First-principles data

bare (-111) surface of monoclinic HfO2, N atom (bonded to 3 C, and to Hf of the surface) of intact adsorbed NMe3, at a coverage of 0.76/nm²; HSE06 ΔSCF on r2SCAN+rVV10 geometries (remark: not checked against measurements); core-level N 1s binding-energy shift (relative to N bonded to 3 C in gaseous NMe3): 0.81 eV
CH3CHC* → CH2CHC* + H* on η2-CuAl(001) (Al/Cu-terminated, axis convention b < c < a); optB88-vdW//rev-vdW-DF2 (remark: not checked against measurements); reaction energy for separately adsorbed reactants and products: 0.25 eV
α-quartz SiO2 (P3221), Al on Si's site next to interstitial H, net spin 0 μB at charge 0 and 1 μB at charge -1; r2SCAN meta-GGA (remark: one charge is never the lowest (negative U)); mass-weighted displacement ΔQ between charge states 0 and -1: 3.71 amu^½ Å; maximum displacement of any atom between the q = 0 and q = -1 geometries: 1.42 Å
initially bare Au(100), after adsorbing 17.8 F per nm², 1.34 nm² cell; r2SCAN+rVV10 (remark: a rebuilt layer, which a real surface needn't reach; from a provisional projection); arithmetic mean of the F-Au ICOHP over added F atoms bonded to 1 Au: -3.48 eV; mean F-Au bond order (ICOBI) for added F bonded to 1 Au: 0.47